Simulation summary

## Ni3Au2CuSn6 (P-31m), (11-20) surface, 10.6 Å film
HSE06 hybrid DFT results
remark: doubtful: it includes the strain energy of another functional's geometry
surface energy: 0.99 J/m²

## BaTiV2O8 (C2/m), (110) surface, 14.1 Å film
SCAN+rVV10 results
remark: doubtful: it includes the strain energy of another functional's geometry
surface energy: 1.67 J/m²

## Ti5Sb (0 1 0) surface (Cmmm), 13.0 Å film
DFT-LDA results
remark: doubtful: it includes the strain energy of another functional's geometry
surface energy: 2.37 J/m²

## Ba3Mg2As4 (0 1 0) surface (C2/m), 9.1 Å film
DFT (PBEsol) results
surface energy: 0.78 J/m²

## Mg6Pt5Ag (0 0 1) surface (P2/m), 20.5 Å film
r2SCAN meta-GGA results
surface energy: 1.29 J/m²

## Ti (11-20) surface (R-3m), 4.3 Å film
HSE06 hybrid DFT results
remark: doubtful: it includes the strain energy of another functional's geometry
surface energy: 2.01 J/m²
lab value: Ti (P63/mmc): mean surface energy = 1.7 J/m²

## Ag3Te (1 1 1) surface (Pm-3m), 9.8 Å film
PET-MAD-S 1.6 (machine-learned potential) results
surface energy: 0.44 J/m²

## In6P2As3Sb (1 1 0) surface (P2/m), 6.9 Å film
rMS-RPBEl results
remark: doubtful: it includes the strain energy of another functional's geometry
surface energy: 0.28 J/m²

## CrB2 (11-20) surface (R-3m), 8.7 Å film
r2SCAN meta-GGA results
remark: doubtful: it includes the strain energy of another functional's geometry
surface energy: 3.21 J/m²

## Y2Pt2In (1 0 0) surface (P4/mbm), 7.7 Å film
DFT (PBEsol) results
surface energy: 1.55 J/m²

## RhPdAs (10-10) surface (P-62m), 16.7 Å film
r²SCAN+D3(BJ) results
surface energy: 1.94 J/m²

## GeSiN2O (0 1 0) surface (Cc), 8.5 Å film
DFT (PBEsol) results
surface energy: 1.90 J/m²

## FeRhPd (1 1 0) surface (P4/nmm), 7.6 Å film
DFT (PBEsol) results
surface energy: 2.35 J/m²

## BaSr2RhO5 (Immm), (010) surface, 11.9 Å film
DFT (PBEsol) results
surface energy: 1.37 J/m²

## V2FePt3 (0 1 0) surface (Cmmm), 17.0 Å film
PET-OMat-S (machine-learned potential) results
remark: not the ground state
surface energy: 2.37 J/m²

## ScMnGe (0 0 1) surface (I4/mmm), 6.7 Å film
DFT (PBEsol) results
surface energy: 0.97 J/m²